Computed values

Within PBE+rVV10L, TiAl3-type VPd₃ is found to have a magnetization M of 0.11 μ_B/atom.
Within DFT-PBE, the L12 MnNi₃(111) surface (8.1 Å film) is found to have a magnetization M of 1.30 μ_B/atom.
Within DFT-PBEsol, the Na₂MnCl₄(010) surface [Pbam] (17.6 Å film) is found to have a magnetization M of 0.71 μ_B/atom.
the Fe₃CoB₂(110) surface [Fmm2] (7.2 Å film) was studied in DFT (LDA), where its magnetization M equals 1.12 μ_B/atom.